Calculated properties

1. BaScP2O8 (#164): HSE06 near-Fermi-level density of states (DOS, window half-width ≈ 0.4 eV) 0.562 states/eV per atom
2. CrIr3Rh2 (Amm2): MACE-MPA-0 (machine-learned potential) bulk elastic modulus 314 GPa
3. Sr2CoO2Cl2 (I4/mmm): r2SCAN+rVV10 atomic volume 17.5 A^3/atom
4. Pd3Co (P63/mmc): LAK magnetic moment 0.78 Bohr magnetons per atom; vs experiment: Pd3Co (phase not stated): saturation moment per atom = 0.85 μB (extrapolated to 0 K and infinite field, magnetic induction)
5. ZrTiPt2Si2 (#115): RPA@r2SCAN E_form -0.95 eV atom⁻¹
6. CoPdSi (P4/nmm): TPSS near-Fermi-level density of states (DOS, window half-width ≈ 0.2 eV) 0.724 states/eV per atom
7. SrLaZn2Si2 (#164): BLYP near-Fermi-level density of states (DOS, window half-width ≈ 0.2 eV) 0.406 states/eV per atom
8. NbMo3Se6Te2 (#156): rev-vdW-DF2 E_form -0.61 eV atom⁻¹